Calculated properties

Q: What does hybrid DFT (HSE06) give for Au1 Pb1 in P6_3/mmc, no. 194?
A: The volume is 25.4 Å³ per atom.